Simulation summary

Task: estimate the r²SCAN+D3(BJ) result for As substituting for Si in Sr2Ir2GaSi (P4mm) (1 in 4).
Answer: DOS within ~0.4 eV of E$_F$ 0.461 states/eV per atom

Task: estimate the r²SCAN+rVV10 result for a Hf$_\text{Sn}$ center in SnSb$_2$Te$_4$ (R$\bar{3}$m) (1 out of 4) (remark: doubtful).
Answer: energy of substitution -0.2 eV

Task: estimate the WC result for AlB2-type TaB$_2$ (11$\bar{2}$0) (P6/mmm) (9.3 Å slab) (remark: doubtful: it includes the strain energy of another functional's geometry).
Answer: E$_{surf}$ 2.6 J/m2

Task: estimate the SG4 result for a V$_\text{C}^{×}$ center (site 3 of 4) in Ta$_6$MoC$_7$ (C2/m) (42-atom host supercell).
Answer: DOS within ~0.4 eV of E$_F$ 0.341 states/eV per atom

Task: estimate the SevenNet-l3i5 (machine-learned potential) result for an Au$_\text{Pd}$ center in L12 Pd$_3$Sn (1 out of 24).
Answer: energy of substitution 0.4 eV

Task: estimate the DFT (PBEsol) result for ScPd$_2$In$_7$ (I4/mmm).
Answer: lowest zone-center optical phonon frequency (negative if imaginary) 54.00 cm-1

Task: estimate the r²SCAN+SOC result for YGe (C2/c).
Answer: DOS within ~0.4 eV of E$_F$ 0.566 states/eV per atom

Q: What does DFT (PBEsol) give for Cs$_2$SnBr$_4$I$_2$ (I4/mmm)?
A: The average electron effective mass is 0.28 m_e.